DFT results

compound & case & functional & remark & result \\
\hline
SiH2I2* → SiHI2* + H* on Cl-precovered Ni/Si-terminated NiSi(111) (6.9 Cl/nm²) & 1.16 nm² cell & harmonic transition-state theory on rev-vdW-DF2 & this method missed its lab check on clean surfaces' barriers; it may split as it lands & log10 of the forward rate constant in s⁻¹ (200 °C) 4.7; log10 of the forward rate constant in s⁻¹ (300 °C) 6.1; log10 of the forward rate constant in s⁻¹ (400 °C) 7.1 \\
SiHCl3* → SiCl3* + H* on the Si-terminated tetragonal WSi2(112) surface with 9.6 CO/nm² preadsorbed & 1.24 nm² cell & harmonic transition-state theory on rev-vdW-DF2 & this method missed its lab check on clean surfaces' barriers; the surface itself rearranges; the layer rearranges into a lower form than its reference; the layer has a lower arrangement that the search missed; the barrier may be far too high, as the path may not begin at the reactant's lowest pose; the saddle has no imaginary mode on a rigid slab; a structure isn't fully relaxed; counts from the reactant's rearranged layer; the top may be too high, as its layer is in a higher form than the reactant's; the search may have missed a lower arrangement of the layer; may include a further rebuilding of the surface; the layer is metastable; the saddle is mainly another motion than the bond's breaking; may be too fast, as any rise to the separated fragments isn't counted & log10 of the forward rate constant in s⁻¹ (200 °C) -4.2; log10 of the forward rate constant in s⁻¹ (300 °C) -1.3; log10 of the forward rate constant in s⁻¹ (400 °C) 0.7 \\
cyclo[C(CH3)(O)CHCHCHCH]* → (MeCp)* + O* on the Rh(100) surface & - & harmonic transition-state theory on rev-vdW-DF2 & this method missed its lab check on barriers & log10 of the forward rate constant in s⁻¹ (200 °C) 6.8; log10 of the forward rate constant in s⁻¹ (300 °C) 8.0; log10 of the forward rate constant in s⁻¹ (400 °C) 8.8; log10 of the backward rate constant in s⁻¹ (300 °C, per site at unit coverages) -0.4 \\
the reaction Si2Cl6* → SiCl2SiCl3* + Cl* on Si-terminated tetragonal MoSi2(112) precovered with 12.1 F per nm² & 1.24 nm² cell & harmonic transition-state theory on optB88-vdW//rev-vdW-DF2 & the same calculation in rev-vdW-DF2 missed its lab check on clean surfaces' barriers; the surface itself rearranges; the layer rearranges into a higher form than its reference, and a lower one may exist; may include a further rebuilding of the surface; may be too fast, as any rise to the separated fragments isn't counted & log10 of the forward rate constant in s⁻¹ (200 °C) -37.1; log10 of the forward rate constant in s⁻¹ (300 °C) -28.7; log10 of the forward rate constant in s⁻¹ (400 °C) -22.7; log10 of the reaction probability per collision from the gas (300 °C, if the layer doesn't block it) -39.0 \\
dissociation of adsorbed CH2C into CHC* and H* on Al-terminated Ni2Al3(10-11) & - & harmonic transition-state theory on RPBE//rev-vdW-DF2 & - & log10 of the forward rate constant in s⁻¹ (200 °C) -3.6; log10 of the forward rate constant in s⁻¹ (300 °C) -0.7; log10 of the forward rate constant in s⁻¹ (400 °C) 1.4; log10 of the backward rate constant in s⁻¹ (300 °C, per site at unit coverages) 3.6 \\
Ni(CH3N(CH2)CH2CH2N(CH3)CH3)Cl2(ad) → NiCl2(ad) + CH3N(CH2)CH2CH2N(CH3)CH3(ad) on NiAl(100) (Al-terminated) & - & harmonic transition-state theory on RPBE//rev-vdW-DF2 & - & log10 of the forward rate constant in s⁻¹ (200 °C) 10.0; log10 of the forward rate constant in s⁻¹ (300 °C) 10.9; log10 of the forward rate constant in s⁻¹ (400 °C) 11.5; log10 of the backward rate constant in s⁻¹ (300 °C, per site at unit coverages) 11.7 \\
the reaction cyclo[CH(SiI3)CHCHCHCH]* → (Cp)* + SiI3* on Si-terminated HfSi(210) (axes b < c < a) & - & harmonic transition-state theory on rev-vdW-DF2 & this method missed its lab check on barriers; it probably has a faster way to split; further bonds break past the saddle & log10 of the forward rate constant in s⁻¹ (200 °C) 9.3; log10 of the forward rate constant in s⁻¹ (300 °C) 10.1; log10 of the forward rate constant in s⁻¹ (400 °C) 10.6; log10 of the reaction probability per collision from the gas (300 °C) 0.0 \\
the reaction MoO2(acac)2* → MoO(acac)2* + O* on Mo(110) precovered with 9.1 O per nm² & 1.75 nm² cell, acac: acetylacetonate & harmonic transition-state theory on optB88-vdW//rev-vdW-DF2 & the same calculation in rev-vdW-DF2 missed its lab check on clean surfaces' barriers; the saddle is mainly another motion than the bond's breaking; may be too fast, as any rise to the separated fragments isn't counted & log10 of the forward rate constant in s⁻¹ (200 °C) 8.7; log10 of the forward rate constant in s⁻¹ (300 °C) 9.5; log10 of the forward rate constant in s⁻¹ (400 °C) 10.0; log10 of the reaction probability per collision from the gas (300 °C, if the layer doesn't block it) 0.0 \\
O2* → 2O* step on Ir(211) precovered with methylcyclopentadienyl (MeCp) at 1.6 per nm² & 1.82 nm² cell & harmonic transition-state theory on RPBE//rev-vdW-DF2 & an adsorbed state may be short-lived; no saddle was found on the path & log10 of the forward rate constant in s⁻¹ (200 °C) 12.9; log10 of the forward rate constant in s⁻¹ (300 °C) 13.0; log10 of the forward rate constant in s⁻¹ (400 °C) 13.0 \\
the reaction Ru(dmbd)* → Ru* + dmbd* on Al/Ru-terminated RuAl(110) & dmbd: 2,3-dimethylbutadiene & harmonic transition-state theory on r²SCAN+rVV10//rev-vdW-DF2 & the same calculation in rev-vdW-DF2 missed its lab check on barriers; a much lower path may exist; DFT didn't follow the whole path; the slab's lower magnetic state isn't used & log10 of the forward rate constant in s⁻¹ (200 °C) -0.7; log10 of the forward rate constant in s⁻¹ (300 °C) 1.2; log10 of the forward rate constant in s⁻¹ (400 °C) 2.6; log10 of the backward rate constant in s⁻¹ (300 °C, per site at unit coverages) 4.2 \\
CH3OH* → CH3O* + H* on Ru(0001) with 1.9 nm⁻² of preadsorbed 1,3-cyclohexadiene & 1.59 nm² cell, chd: 1,3-cyclohexadiene & harmonic transition-state theory on rev-vdW-DF2 & this method missed its lab check on clean surfaces' barriers & log10 of the forward rate constant in s⁻¹ (200 °C) 8.3; log10 of the forward rate constant in s⁻¹ (300 °C) 9.1; log10 of the forward rate constant in s⁻¹ (400 °C) 9.7; log10 of the backward rate constant in s⁻¹ (300 °C, per site at unit coverages) 3.6 \\
H loss from Si3H8* to give SiH3SiHSiH3* and H* on the Si-terminated (10-12) facet of NbSi2 already carrying 13.7 Si adatoms per nm² & 1.53 nm² cell & harmonic transition-state theory on optB88-vdW//rev-vdW-DF2 & the same calculation in rev-vdW-DF2 missed its lab check on clean surfaces' barriers; the layer has a lower arrangement that the search missed & log10 of the forward rate constant in s⁻¹ (200 °C) 5.4; log10 of the forward rate constant in s⁻¹ (300 °C) 6.5; log10 of the forward rate constant in s⁻¹ (400 °C) 7.3; log10 of the backward rate constant in s⁻¹ (300 °C, per site at unit coverages) -1.6; log10 of the reaction probability per collision from the gas (300 °C) -3.9 \\